Computed values

Compound, Symmetry, Theory, Remark, Mixing energy relative to K₂SeBr₃Cl₃ and Rb₂SeBr₃Cl₃ in the R3̄m structure [meV/atom]
Br3 Cl3 K1 Rb1 Se1, R3m, revPBE+D3, doubtful: it includes the strain energy of another functional's geometry, 1.036
Br6 Cl6 K3 Rb1 Se2, R3m, r²SCAN+D3(BJ), doubtful: the cell and its end members may not have kept one structure, 0.336